crystal	symmetry	functional	remark	result
U₂As₃	P4/nmm, No. 129	PBE	-	mass per unit volume 10.34 g cm⁻³; decomposition energy (negative if stable) 71 meV/atom; E_coh per atom 4.95 eV atom⁻¹; total density of states (TDOS) at E_F 1.94 per eV per atom
BaMgZr2S6	P-31m	r2SCAN+rVV10	-	formation energy per atom -1.92 eV atom⁻¹
CsRhAgAs	P4/nmm, No. 129	r2SCAN	-	atomic volume 27.1 A^3/atom
NaHfOsH6	F-43m	r2SCAN	-	maximum atomic magnetic moment μ_max 0.29 Bohr magnetons; magnetization 0.12 T; abs(P(E_F)) 61 %; energy gain of the FM state over the most stable alternative spin configuration 26 meV per magnetic atom
Rb₂KAs₇	R3, No. 146	HSEsol	-	formation energy per atom -0.34 eV atom⁻¹
Zr₆NiTe₂	P-62m, No. 189	r2SCAN	-	shear modulus 66.2 GPa; tensile modulus 168 GPa
CdMnO₃	R-3, No. 148	r2SCAN+U	-	formation energy per atom -1.68 eV atom⁻¹
TlMoF4	P4/mmm	r2SCAN+U	-	theoretical energy band gap 2.56 eV
Zr₆AlSi	Pm-3, No. 200	r2SCAN	-	mass per unit volume 6.04 g cm⁻³; decomposition energy (negative if stable) 161 meV/atom; E_coh per atom 5.60 eV atom⁻¹; total density of states (TDOS) at E_F 0.91 per eV per atom
Mn₂Ge₃O₈	R-3m, No. 166	r2SCAN+U+rVV10	-	formation energy per atom -1.97 eV atom⁻¹
Li₂Fe₅S₈	C2, No. 5	r2SCAN	-	net magnetic moment μ 0.27 μB/atom
EuSiF₆	R-3m, No. 166	r2SCAN	the magnetic order is undecided	net magnetic moment μ 0.88 μB/atom